{"compound": "solid Sn(C7H11N2)2 (C7H11N2 has SMILES CN(C)Cc1ccc[n-]1)", "system": "molecular crystal, space group P21/c, 4 formula units per primitive cell", "method": "rev-vdW-DF2", "remark": "this method missed its lab check on differences between like compounds; melting and decomposition are ignored; this method overstates metal-organics' vapor pressures, on average over tenfold; this functional's sublimation energies depend on the pseudopotentials", "log10 of the vapor pressure in Pa (25 °C)": -5.2, "log10 of the vapor pressure in Pa (125 °C)": 0.2, "log10 of the vapor pressure in Pa (175 °C)": 2.0, "log10 of the vapor pressure in Pa (225 °C)": 3.4, "sublimation temperature at a vapor pressure of 1 Torr [K]": 453}
{"compound": "solid Al2Ni(acac)4(OiPr)4", "system": "molecular crystal, space group Ccce, 2 formula units per primitive cell", "method": "r²SCAN-D4//rev-vdW-DF2", "remark": "the same calculation in rev-vdW-DF2 missed its lab check on differences between like compounds; melting and decomposition are ignored; this method overstates metal-organics' vapor pressures, on average over tenfold; a very soft mode may overstate the entropy and pressure", "log10 of the vapor pressure in Pa (25 °C)": -6.8, "log10 of the vapor pressure in Pa (200 °C)": 3.7, "log10 of the vapor pressure in Pa (250 °C)": 5.3, "log10 of the vapor pressure in Pa (300 °C)": 6.7, "sublimation temperature at a vapor pressure of 1 Torr [K]": 435}
{"compound": "solid Fe(C9H14P)(C5H5) (C9H14P has SMILES CC(C)(C)[PH+]=C1C=CC=C1)", "system": "molecular crystal, space group P212121, 4 formula units per primitive cell", "method": "r²SCAN-D4//rev-vdW-DF2", "remark": "the same calculation in rev-vdW-DF2 missed its lab check on differences between like compounds; melting and decomposition are ignored; this method overstates metal-organics' vapor pressures, on average over tenfold", "log10 of the vapor pressure in Pa (25 °C)": 0.8, "log10 of the vapor pressure in Pa (50 °C)": 2.1, "log10 of the vapor pressure in Pa (100 °C)": 4.0, "log10 of the vapor pressure in Pa (150 °C)": 5.5, "sublimation temperature at a vapor pressure of 1 Torr [K]": 324}
{"compound": "solid La2(OtBu)2(C5H5)4", "system": "molecular crystal, space group P21/c, 2 formula units per primitive cell, hypothetical packing copied from the Er analogue", "method": "rev-vdW-DF2", "remark": "this method missed its lab check on differences between like compounds; melting and decomposition are ignored; this method overstates metal-organics' vapor pressures, on average over tenfold; a very soft mode may overstate the entropy and pressure; this functional's sublimation energies depend on the pseudopotentials", "log10 of the vapor pressure in Pa (25 °C)": -10.9, "log10 of the vapor pressure in Pa (200 °C)": 0.0, "log10 of the vapor pressure in Pa (250 °C)": 1.8, "log10 of the vapor pressure in Pa (300 °C)": 3.2, "sublimation temperature at a vapor pressure of 1 Torr [K]": 534}
{"compound": "solid BiBr3", "system": "layered structure, space group C2/m, 2 formula units per primitive cell", "method": "PBE0-D4//rev-vdW-DF2", "remark": "the same calculation in rev-vdW-DF2 missed its lab check on differences between like compounds; melting and decomposition are ignored", "log10 of the vapor pressure in Pa (25 °C)": -9.3, "log10 of the vapor pressure in Pa (250 °C)": 0.8, "log10 of the vapor pressure in Pa (300 °C)": 2.0, "log10 of the vapor pressure in Pa (350 °C)": 2.9, "sublimation temperature at a vapor pressure of 1 Torr [K]": 581}
{"compound": "solid Rh2(C11H19N2)4 (C11H19N2 has SMILES CC(C)(C)c1cc(C(C)(C)C)[n-]n1)", "system": "molecular crystal, space group C2/c, 2 formula units per primitive cell", "method": "PBE0-D4//rev-vdW-DF2", "remark": "the same calculation in rev-vdW-DF2 missed its lab check on differences between like compounds; melting and decomposition are ignored; this method overstates metal-organics' vapor pressures, on average over tenfold", "log10 of the vapor pressure in Pa (25 °C)": -8.2, "log10 of the vapor pressure in Pa (275 °C)": 3.7, "log10 of the vapor pressure in Pa (325 °C)": 4.9, "log10 of the vapor pressure in Pa (375 °C)": 5.8, "sublimation temperature at a vapor pressure of 1 Torr [K]": 492}
{"compound": "solid Ir(cod)(C5H5)", "system": "molecular crystal, space group P21/c, 4 formula units per primitive cell, hypothetical packing copied from the Co analogue", "method": "r²SCAN-D4//rev-vdW-DF2", "remark": "the same calculation in rev-vdW-DF2 missed its lab check on differences between like compounds; melting and decomposition are ignored; this method overstates metal-organics' vapor pressures, on average over tenfold", "log10 of the vapor pressure in Pa (25 °C)": -0.3, "log10 of the vapor pressure in Pa (50 °C)": 0.9, "log10 of the vapor pressure in Pa (100 °C)": 2.9, "log10 of the vapor pressure in Pa (150 °C)": 4.4, "sublimation temperature at a vapor pressure of 1 Torr [K]": 352}
{"compound": "solid In(Me)3", "system": "molecular crystal, space group R3", "method": "rev-vdW-DF2", "remark": "this method missed its lab check on differences between like compounds; melting and decomposition are ignored; this method overstates metal-organics' vapor pressures, on average over tenfold; this functional's sublimation energies depend on the pseudopotentials", "log10 of the vapor pressure in Pa (-75 °C)": -0.6}
{"compound": "solid Mn(C4H11NO)(acac)2 (C4H11NO has SMILES CN(C)CCO)", "system": "molecular crystal, space group P-1, 2 formula units per primitive cell", "method": "rev-vdW-DF2", "remark": "this method missed its lab check on differences between like compounds; melting and decomposition are ignored; this method overstates metal-organics' vapor pressures, on average over tenfold; this functional's sublimation energies depend on the pseudopotentials", "log10 of the vapor pressure in Pa (25 °C)": -6.9, "log10 of the vapor pressure in Pa (125 °C)": -0.4, "log10 of the vapor pressure in Pa (175 °C)": 1.8, "log10 of the vapor pressure in Pa (225 °C)": 3.5, "sublimation temperature at a vapor pressure of 1 Torr [K]": 457}
{"compound": "solid Fe(C5H3BrI)(C5H5) (C5H3BrI has SMILES Brc1c[cH-]cc1I)", "system": "molecular crystal, space group P212121, 4 formula units per primitive cell", "method": "r²SCAN+rVV10//rev-vdW-DF2", "remark": "the same calculation in rev-vdW-DF2 missed its lab check on differences between like compounds; melting and decomposition are ignored", "log10 of the vapor pressure in Pa (25 °C)": -1.3, "log10 of the vapor pressure in Pa (50 °C)": 0.0, "log10 of the vapor pressure in Pa (100 °C)": 2.1, "log10 of the vapor pressure in Pa (150 °C)": 3.7, "sublimation temperature at a vapor pressure of 1 Torr [K]": 373}
{"compound": "solid Zn4(C5H9O2)4(Et)4 (C5H9O2 has SMILES [O-]CC1CCCO1)", "system": "molecular crystal, space group I41/a, 2 formula units per primitive cell", "method": "r²SCAN+rVV10//rev-vdW-DF2", "remark": "the same calculation in rev-vdW-DF2 missed its lab check on differences between like compounds; melting and decomposition are ignored", "log10 of the vapor pressure in Pa (25 °C)": -9.9, "log10 of the vapor pressure in Pa (175 °C)": -1.3, "log10 of the vapor pressure in Pa (225 °C)": 0.5, "log10 of the vapor pressure in Pa (275 °C)": 1.9, "sublimation temperature at a vapor pressure of 1 Torr [K]": 555}
{"compound": "solid In2(mmp)2(Me)4", "system": "molecular crystal, space group P21/c, 2 formula units per primitive cell", "method": "r²SCAN+rVV10//rev-vdW-DF2", "remark": "the same calculation in rev-vdW-DF2 missed its lab check on differences between like compounds; melting and decomposition are ignored", "log10 of the vapor pressure in Pa (25 °C)": -3.9, "log10 of the vapor pressure in Pa (75 °C)": -0.8, "log10 of the vapor pressure in Pa (125 °C)": 1.4, "log10 of the vapor pressure in Pa (175 °C)": 3.2, "sublimation temperature at a vapor pressure of 1 Torr [K]": 416}